Computed values

formula, space group, system, method, remark, result
L12 Ni₃Ge, -, "Sn substituting for Ge, 1 in 8", r2SCAN meta-GGA, -, unit-cell edge length a 3.553 Å; average distance from the dopant site to its 12 nearest neighbors 2.570 Å; relative variation of the volume per atom 1.773 %
CaAu4Cd2, I4/mmm, "Pd substituting for Au, 1 in 16", r2SCAN meta-GGA, -, D(E) averaged from about 0.4 eV below to about 0.4 eV above E_F 0.282 states/eV per atom
Ir₅AuZn₆, Immm, -, r2SCAN meta-GGA, -, unit-cell edge length a 4.258 Å; b lattice parameter 6.084 Å; unit-cell edge length c 12.76 Å
CsMgBr3, P63/mmc, "neutral Mg vacancy, 30-atom cell", HSE06 hybrid DFT, -, theoretical width of the largest electronic gap close to E_F 5.103 eV; theoretical E_LUMO − E_HOMO 0.185 eV; net spin magnetisation per cell 2 μ_B; largest on-site spin moment 0.242 μ_B
CdZn₃Se₂Te₂(112̄0) slab, R3m, 10.5 Å film, r2SCAN+D4, -, theoretical lowest direct band-gap energy E_dir 1.942 eV
Au₃Zn₁₃, Amm2, "neutral Zn antisite on the Au site (next to 1 Au and 11 Zn), 32-atom cell, Au-rich", HSE06 hybrid DFT, doubtful: it includes the strain energy of another functional's geometry, formation energy E_f 0.8 eV
VAl₁₂(0 0 1) slab, Im3̄, 7.5 Å film, DFT (PBEsol), doubtful, D(E) averaged from about 0.2 eV below to about 0.2 eV above E_F 0.486 states/eV per atom
Ba₄SrCa₃Bi₄, I4̄2m, -, PET-OMat-S (machine-learned potential), -, volume 41 A^3/atom